HSE06 predicts that C_N–Be_B in h-BN (P63/mmc) (at the measured lattice, charge 0, spin 1, about C2v symmetry, nucleus: B with 3 N at 1.41 to 1.47 Å, 3.05 Å from the atom with the most spin, mean of 2 alike) (remark: the ground state is unsure; in a test radical the isotropic part was over 25% off the all-electron value) has an isotropic ¹¹B hyperfine coupling a of -1.69 MHz and an axial ¹¹B hyperfine coupling b (A∥ = a + 2b) of 0.54 MHz.